[r2SCAN+U] monoclinic NiAu2AlO6 (space group C2/c, no. 15): magnetic moment = 0.00 μB per atom
[r2SCAN+U+rVV10] monoclinic Co5MnO12 (space group C2/m, no. 12): magnetic moment = 0.00 μB per atom
[r²SCAN] cubic Gd4RhIn (space group F-43m, no. 216): magnetic moment = 0.58 μB per atom
[r2SCAN+rVV10] monoclinic Ba4AgTlI2 (space group P2/m, no. 10): magnetic moment = 0.08 μB per atom
[r²SCAN] cubic Ti4Ir2N (space group Fd-3m, no. 227): magnetic moment = 0.03 μB per atom
[r2SCAN+U] monoclinic Sr2FePtO6 (space group C2/m, no. 12): magnetic moment = 0.10 μB per atom
[r²SCAN] monoclinic Sr2ZnNbO6 (space group P21/c, no. 14): magnetic moment = 0.10 μB per atom
[r²SCAN] orthorhombic V12Al3Sb (space group Pmmm, no. 47): magnetic moment = 0.03 μB per atom
[r²SCAN] Ca8Mg2Ni (space group C2/m): magnetic moment = 0.00 μB per atom
[r²SCAN] monoclinic Co5Ir (space group C2/m, no. 12): magnetic moment = 1.75 μB per atom
[r²SCAN] orthorhombic FeNi5Ir6 (space group Immm, no. 71): magnetic moment = 0.15 μB per atom
[r2SCAN+rVV10] monoclinic Rb2CdPuSe4 (space group P2/m, no. 10): magnetic moment = 0.00 μB per atom
[r²SCAN] rhombohedral YNi9Zn2 (space group R-3m, no. 166): magnetic moment = 0.30 μB per atom
[r²SCAN] Gd2Zr2O7 (space group C2/m): magnetic moment = 0.00 μB per atom
[r²SCAN] cubic YMg3 (space group Pm-3m, no. 221): magnetic moment = 0.00 μB per atom
[r2SCAN+U] NaCoPuCl6 (space group P-31c): magnetic moment = 0.00 μB per atom
[r²SCAN] Ba6RhAg (space group R-3): magnetic moment = 0.07 μB per atom
[r²SCAN] orthorhombic MnRu6Al5 (space group Cmmm, no. 65): magnetic moment = 0.00 μB per atom
[r²SCAN] cubic V6AlSb (space group Pm-3, no. 200): magnetic moment = 0.22 μB per atom
[r2SCAN+U+rVV10] triclinic C12H24Ca2N6NiO24 (space group P-1, no. 2): magnetic moment = 0.03 μB per atom
[r²SCAN] tetragonal Co3Ga (space group I4/mmm, no. 139): magnetic moment = 1.24 μB per atom
[r²SCAN] tetragonal Fe4Pd5Pt (space group P4/mmm, no. 123): magnetic moment = 1.46 μB per atom
[r2SCAN+rVV10] trigonal VMoTeSe3 (space group P3m1, no. 156): magnetic moment = 0.17 μB per atom
[r2SCAN+U] triclinic CrP2O7 (space group P-1, no. 2): magnetic moment = 0.00 μB per atom
[r²SCAN] hexagonal CoTi3S6 (space group P6322, no. 182): magnetic moment = 0.10 μB per atom; vs lab value: CoTi3S6 (phase not stated): saturation moment per atom = 0.05 μB (saturation moment, per intercalated metal atom)
[r²SCAN] Nb2Fe3Ir (space group R-3m): magnetic moment = 0.00 μB per atom
[r²SCAN] orthorhombic KPu2S6 (space group Immm, no. 71): magnetic moment = 1.00 μB per atom
[r2SCAN+U] monoclinic CaMnGe2O7 (space group C2, no. 5): magnetic moment = 0.27 μB per atom
[r²SCAN] tetragonal YTi4Ir5 (space group P4/mmm, no. 123): magnetic moment = 0.03 μB per atom
[r2SCAN+rVV10] CuC6O4N8H4 (space group P-1): magnetic moment = 0.00 μB per atom
[r²SCAN] Ti2FeRh2CuAl2 (space group P-4m2): magnetic moment = 0.00 μB per atom
[r2SCAN+rVV10] triclinic Cr(C3H6O)2(SCN)2 (space group P-1, no. 2): magnetic moment = 0.00 μB per atom